First-principles data

Q: What does r2SCAN+D4 give for a sheet of rhombohedral ZnIn2S4 (space group R3m) (1 layer)?
A: The cleavage energy E$_{cl}$ is 0.49 J/m^2.

Task: estimate the DFT (PBEsol) result for a neutral Na self-interstitial ($\mathrm{Na_{i}}$) in ordered NaZnAs$_{0.5}$Sb$_{0.5}$ (space group No. 99) (24-site supercell).
Answer: density of states within about 0.4 eV of the Fermi energy 0.132 states/eV per atom

Q: What does HSE06 hybrid DFT give for an ultrathin sheet of HfSSe (space group No. 156) (layer number N = 1)?
A: The calculated VBM–CBM gap is 1.45 eV.

Task: estimate the DFT-LDA result for a (110)-oriented surface of C11b MoSi$_2$ (11.4 Å thin film).
Answer: density of states within about 0.2 eV of the Fermi energy 0.396 states/eV per atom